Simulation summary

We ran r²SCAN+D3(BJ) on a 2D form of Zr₂TiSnN₄Cl₄ (Fmm2) (1 layer) and found that its E_vac − E_CBM is 5.06 eV. We ran DFT (PBE) on ordered Cd₀.₅Zn₀.₅Se (11-20) (P3m1) (6.2 Å film) and found that its E_vac − E_CBM is 3.86 eV.